Computed values

According to DFT-PBEsol, LiCu2TaSeS3 in Cm has a bulk modulus of 25 GPa.
According to PET-OMat-S (machine-learned potential), ordered Zr0.75Ti1.25CdAu in Pm has a bulk modulus of 101 GPa.
According to PET-OMat-S (machine-learned potential), Sr2MnReSi2 in P-4m2 has a bulk modulus of 44 GPa.
According to MACE-MPA-0 (machine-learned potential), Ca4Cu3AgCo2O4S4 in C222 (remark: doubtful: it relaxed to a cell whose proportions differ from the given one's by over 8%) has a bulk modulus of 81 GPa.
According to PET-OMAD-S (machine-learned potential), Rb2CaSn in Cmcm has a bulk modulus of 9 GPa.
At the MACE-MPA-0 (machine-learned potential) level, RbLiZnTeS in C2221 shows a bulk modulus of 21 GPa.
At the PET-MAD-S 1.6 (machine-learned potential) level, ordered Hf0.5Zr0.5InN2 in Imma shows a bulk modulus of 197 GPa.
At the DFT-PBEsol level, Pd3Ni in I4/mmm shows a bulk modulus of 205 GPa.